Simulation summary

## underdense amorphous InGaZnO4 of density 4.75 g/cm³, O atom (bonded to 1 Ga and 2 Zn at 1.81 to 1.91 Å), defect-free, quenched sample 1
LAK on r²SCAN geometries results
remark: such values missed their lab check; a learned potential made the glass
quadrupole coupling C_Q of ¹⁷O: 5.08 MHz